DFT results

6R-tantalum(IV) selenide [R3m, #160], Ge_Se defect (site 1 of 4), 1-in-16 replacement / MACE-MPA-0 (machine-learned potential) (remark: doubtful: it includes the strain energy of another functional's geometry) / ΔE_sub: 2.1 eV
cesium calcium manganese chloride CsCaMnCl₆ [C2, #5], I_Cl defect (site 1 of 3), 1-in-18 replacement / DFT (PBEsol) / ΔE_sub: 0.9 eV
tantalum iron silicide TaFeSi [Pnma, #62], Ti_Ta defect, 1-in-8 replacement / DFT (PBEsol) / ΔE_sub: -0.3 eV
intermetallic Mg₆ZnGa [Amm2, #38], Cd_Ga defect, 1-in-8 replacement / r2SCAN+D3(BJ)+SOC (remark: doubtful: it includes the strain energy of another functional's geometry) / ΔE_sub: 0.0 eV